According to r²SCAN+rVV10, polar orthorhombic (Pca21) Hf₀.₅Zr₀.₅O₂ with Er on 6.25% of the cation sites and compensating vacancies on 1.56% of the O sites (clamped to the polar phase's (001) plane at -2% biaxial strain, in its own lowest orientation, one quasi-random Hf15Zr15Er2O63 cell) has a Q_Bader(Er), mean of 2.20 e, a Q_Bader(Hf), mean of 2.73 e, a Q_Bader(Zr), mean of 2.68 e and a Q_Bader(O), mean of -1.36 e.